GaN (I-4m2), O substituting for N, under -2.4% of biaxial strain in the (001) plane, 1 in 16
functional: PBEsol
lattice parameter a: 3.103 angstrom
cell length c: 4.652 angstrom
average distance from the impurity site to the 4 nearest atoms: 2.004 angstrom
lattice volume change on a per-atom basis: 0.842 %

(100)-oriented orthorhombic GeSi3 surface (Pmn21, no. 31), 7.8 Å film, hydrogen-capped
functional: PBEsol
electron affinity: 3.5 eV

antifluorite Mg2Ge (Fm-3m), P substituting for Ge, 1 in 8
functional: PBEsol
lattice parameter a: 6.338 angstrom
average distance from the impurity site to the 8 nearest atoms: 2.777 angstrom
lattice volume change on a per-atom basis: -1.081 %

thortveitite-type indium disilicate, neutral vacant O site (Va_O) (site 2 of 3), 33-atom cell, from the pure elements
functional: LDA
remark: doubtful: it includes the strain energy of another functional's geometry
E_f: 5.9 eV

trigonal Ga4TeSe2S (P3m1, no. 156), neutral Ga antisite on the Se site (Ga_Se) (site 1 of 2), 32-atom cell
functional: rev-vdW-DF2
remark: doubtful: the moment doesn't fit the electron count, so bands are partly filled on this k-mesh
total magnetization of the cell: 0.782 μ_B
largest atomic spin magnetic moment: 0.144 μ_B

monoclinic TaV3O8 (C2/m, no. 12)
functional: PBE
average volume per atom: 11 Å³ per atom

(11-20)-oriented rhombohedral SiSn surface (R-3m, no. 166), 6.4 Å film, hydrogen-capped
functional: PBE
slab thickness between the outermost non-H nuclei: 4.610 angstrom
smallest separation between two non-hydrogen atoms: 2.393 angstrom

(10-10)-oriented trigonal Al6C3SeS2 surface (P31m, no. 157), 15.5 Å film
functional: PBE
calculated minimum direct energy gap: 1.512 eV

trigonal PtNiCuAl2 (P3m1, no. 156), neutral vacant Pt site (Va_Pt), 30-atom cell
functional: PBEsol
average nearest-neighbor outward relaxation at the defect site: -0.079 angstrom
maximum atomic displacement in the host lattice: 0.314 angstrom

monoclinic Hf4AuAgAl6 (C2/m, no. 12), neutral Au antisite on the Hf site (Au_Hf) (next to 2 Ag, 9 Al, 1 Au and 4 Hf), 36-atom cell
functional: PBE
DOS within ~0.4 eV of E_F: 0.547 states/eV per atom

orthorhombic CdHg3Br8 (Pmm2, no. 25)
functional: PBE+D3(BJ)
ρ: 5.641 g cm⁻³
average nearest-neighbour interatomic distance: 2.655 angstrom
lattice parameter a: 4.182 angstrom
lattice parameter b: 8.359 angstrom
cell length c: 11.40 angstrom
mean bond length at the Br site for 2-fold coordination: 2.658 angstrom

tetragonal Ag2ZnO4 (I41/amd, no. 141), neutral Cu interstitial (Cu_i), 28-atom cell
functional: HSE06
calculated largest gap near E_F: 0.962 eV
calculated E_LUMO − E_HOMO: 0.962 eV
total magnetization of the cell: 1 μ_B
largest atomic spin magnetic moment: 0.699 μ_B